First-principles data

Rb2NiSb2, (100) film, about 7 Å thick (on the ordered crystal's own axes), with As for the outermost Sb / HSE06 / ionization potential: 2.45 eV
AgMg7Pd2 in No. 156, (11-20) surface plane, 9.2 Å thick film / optPBE-vdW (remark: doubtful) / density of states within about 0.2 eV of the Fermi level: 0.439 states/eV per atom
Al3AsP2 in No. 156, arsenic-site germanium (Ge(As)), site fraction 1/4 / PBEsol (remark: doubtful: the moment doesn't fit the electron count, so bands are partly filled on this k-mesh) / net spin moment of the cell: 0.555 μB / largest spin moment on one atom: 0.125 μB
IrCo7Ni2 in C2/m, (110) surface, 9.8 Å film / HISS / density of states within about 0.2 eV of the Fermi level: 0.129 states/eV per atom / spin polarisation near the Fermi level: 57.91 % / largest spin moment on one atom: 2.393 μB